First-principles data

- SnO (Pca2_1, No. 29), Cu_Sn defect, sublattice concentration 1/16: rVV10 total spin magnetic moment of the cell 0.926 μB, highest spin magnetic moment among all atomic sites 0.444 μB
- ScNiF5 (C2/c, No. 15), Ni_Sc[0] defect, simulation box of 28 atoms: r2SCAN+rVV10 (remark: not the ground state) total spin magnetic moment of the cell 11 μB, highest spin magnetic moment among all atomic sites 1.893 μB